ZnSiN2 (space group No. 160), 15 GPa / HSE06+D3(BJ) / calculated smallest direct gap: 2.467 eV
Na2LiI3Br6 (space group C2/m) / BLYP / conduction-band effective mass: 0.43 m_e